1. beta-silicon nitride, point defect Y_Si, charge +1, spin 1, about Cs symmetry, nucleus: N with 3 Si at 1.74 to 1.78 Å, 2.78 Å from the atom with the most spin, mean of 2 alike: HSE06 smallest-magnitude principal value of the ¹⁴N hyperfine tensor 0.89 MHz, ¹⁴N A-tensor eigenvalue of intermediate magnitude 0.90 MHz, largest-magnitude principal value of the ¹⁴N hyperfine tensor 10.2 MHz, core polarisation term of the ¹⁴N isotropic HFCC -2.94 MHz
2. amorphous In-Ga oxide (In:Ga = 1:2), Ga atom (neighbours O at 1.86, 1.95, 2.04 and 2.20 Å; nearest metal In at 2.90 Å; 1.87 Å from the defect) with the most spin in its sphere at an O vacancy holding one H (charge 0; as H on metal; the missing O was bonded to 2 In and 1 Ga; nearest metals In at 1.8 Å, Ga at 1.9 Å, In at 2.4 Å, Ga at 3.2 Å and Ga at 3.3 Å): LAK on r²SCAN geometries (remark: not checked against measurements; a learned potential made the glass; it may ionize in a larger cell; the isotropic part lacks core polarization; this form is never the stable one in HSE06) ⁶⁹Ga isotropic HFC constant 2797 MHz, principal value of A(⁶⁹Ga) with the smallest magnitude 2736 MHz, gallium-69 principal hyperfine parameter A of intermediate magnitude 2738 MHz, ⁶⁹Ga hyperfine tensor eigenvalue of greatest magnitude 2917 MHz
3. a-In–Ga–Zn–O with cation ratio In:Ga:Zn = 1:3:2, Ga atom (bonded to 4 O at 1.84 to 1.91 Å), pristine structure from quench run 3: r2SCAN (remark: such values missed their lab check; a learned potential made the glass) nuclear quadrupole coupling constant C_Q of ⁷¹Ga 8.4 MHz, quadrupole asymmetry parameter η 0.62
4. the reaction Mo(HN(CH3)2)(N(CH3)2)2(NH)* → Mo(N(CH3)2)2(NH)* + HN(CH3)2* on Mo/N-terminated β-Mo2N(001): optB88-vdW//rev-vdW-DF2 (remark: this method puts whole depositions too far uphill) reaction energy for separately adsorbed reactants and products -0.29 eV
5. N1 Ti2 (P4₂/mnm), silver at the nitrogen position: optB86b-vdW on r²SCAN geometries (remark: not checked against measurements) solution energy of Ag relative to bulk Ag and N2 9.04 eV
6. cyclo[C(O)CH2CHCHCHCHCHCH] adsorbed on Cu(111): r²SCAN+rVV10//rev-vdW-DF2 (remark: the same calculation in rev-vdW-DF2 missed its lab check) E_ads (negative if bound) -1.91 eV, E_form (ref. H2O(g), CH4(g), H2(g)) 9.96 eV
7. AlF* on Al-terminated Al3Ti(110): rev-vdW-DF2 zero-point energy change on adsorption (ΔZPE) 0.04 eV, q_ads (Bader) -0.21 e, work-function difference between the surface with and without the adsorbate, one adsorbate per 1.4 nm² 0.29 eV, maximum harmonic vibrational wavenumber of the adsorbate 798 1/cm
8. Si(100)-(2×1), with one Cl on each dimer atom, etch step (*Ge)2(*SiCl)SiCl + Cl(g) → (*Ge)2SiCl2 + *SiCl• (Cl• breaking the Si-Si dimer bond; Ge in place of two of the site's Si neighbours), 1.18 nm² cell: HSE06-D3(BJ)//r²SCAN+rVV10 (remark: this method missed its lab check on barriers; its electronic state is in doubt; other bonds change too; semilocal DFT tends to lower or remove radicals' barriers; the etchant has already bound at the start; the path was followed in a higher electronic state; the saddle may be that of another motion; without the halogen atom's spin-orbit coupling) ΔETS (relative to the separated reactants) -0.77 eV
9. alpha-quartz silica (P3_221, trigonal), C_Si–Cu_i center, charge 0, spin 1/2, about C2 symmetry, nucleus: O with 2 Si at 1.62 to 1.63 Å, 4.26 Å from the atom with the most spin, mean of 2 alike: PBEsol on HSE06 geometries ¹⁷O A_iso -1.39 MHz, oxygen-17 anisotropic hyperfine constant b, defined by A∥ = a + 2b -1.43 MHz, e²qQ/h for ¹⁷O -4.66 MHz, net spin within the atom's Voronoi cell 0.008 electrons
10. fluorinated monoclinic HfO2(-111), with 18.3 F per nm², etch step *HfF5 + *O + HF(g) + HF(g) → *HfF5-F + *O-H + HF(g) (HF splitting its H-F bond over HfF5 and O, with a second HF as the proton's relay), 1.31 nm² cell: r²SCAN+rVV10 (remark: the surface is metastable, as it has a lower form) zero-point correction to the co-adsorption energy of both molecules before reaction 0.16 eV
11. Cl occupying the oxygen site in underdense a-InGaZnO4 (ρ = 4.75 g cm⁻³), averaged across sites: HISS (remark: a learned potential made the glass; not checked against measurements; the sites that gave a value needn't be typical) V_O filling energy per ½Cl2 (charge 0 vacant, +1 occupied, εF at the CBM, negative if energy is released) -1.78 eV, V_O filling energy per ½Cl2 (charge +2 vacant, +1 occupied, εF at the CBM, negative if energy is released) -3.17 eV
12. the 180° domain wall on (11-20) in wurtzite CdS, the armchair inversion boundary, at +3% biaxial strain across the polar axis: LDA on r²SCAN+rVV10 geometries (remark: not checked against measurements) DW energy 110.3 mJ/m², activation energy per unit area for moving the entire domain wall one step 79.6 mJ/m²
13. CH3CN on the mixed aluminum/cobalt-terminated CoAl (110) surface: RPBE//rev-vdW-DF2 (remark: the same calculation in rev-vdW-DF2 missed its lab check) E_ads (negative if bound) -1.17 eV, E_form (ref. CH4(g), NH3(g), H2(g)) 2.32 eV
14. zirconium nitride (ZrN) (Fm-3m, cubic), Si randomly substituted for Zr, 2.9 defects per 100 lattice sites, i.e. 6% of the Zr sublattice, static lattice, directionally averaged: PBEsol + Kubo-Greenwood (remark: not checked against measurements) ρ0 30.1 micro-ohm cm, ρ_res/c (c = defect concentration) 10 μΩ cm per % of sites
15. AlCl3 adsorbed on bare zinc-blende ZnS(110), non-dissociative adsorption, θ = 0.82 nm⁻²: RPBE-D3//r²SCAN+rVV10 (remark: the same calculation in r2SCAN+rVV10 missed its lab check) ΔE_ads relative to ½ Al2Cl6(g) -1.17 eV
16. ZrO2 in the tetragonal P42/nmc structure with Lu replacing 18.8% of the cations, charge-balanced by vacancies on 4.69% of the O sites, zero external stress, random alloy modelled by one Zr26Lu6O61 SQS: LDA (remark: not checked against measurements; nearer to cubic than to tetragonal) mean high-frequency relative permittivity 5.34